{"formula": "Pt2CuAl2", "sg": "No. 156", "xc": "r2SCAN+rVV10", "resistivity times mean free path, ρλ (along c) [10⁻¹⁶ Ω m²]": 15.48}
{"formula": "C2BiO3", "sg": "No. 12", "case": "biaxial ε∥ = -2.4%, (100) plane", "xc": "r2SCAN+D3(BJ)", "volume [Å³ per atom]": 13.4}
{"formula": "In2GaAl3As6", "sg": "No. 156", "xc": "PET-OMat-S (machine-learned potential)", "volume [Å³ per atom]": 25.5}
{"formula": "ordered WS0.5Se1.5", "sg": "No. 2", "xc": "rVV10", "formation energy [eV per atom]": -0.48}
{"formula": "CaAuF5", "sg": "No. 2", "xc": "DFT-PBEsol", "shear modulus (Hill average) [GPa]": 11.17, "Young's modulus (Hill average) [GPa]": 27.63, "longitudinal speed of sound in a polycrystal [km/s]": 2.682, "transverse speed of sound in a polycrystal [km/s]": 1.575, "elastic Debye temperature [K]": 200.2}
{"formula": "TiPd3Zn2", "sg": "No. 123", "xc": "DFT (r2SCAN)", "volume [Å³ per atom]": 14.4}
{"formula": "Zr2VC2N", "sg": "No. 139", "case": "at the lattice parameters of Zr2TaC2N", "xc": "DFT (LDA)", "net magnetic moment [μB per atom]": 0.03}
{"formula": "Pb2ZnO2Br2", "sg": "C2/m", "xc": "rVV10", "volume [Å³ per atom]": 22.2}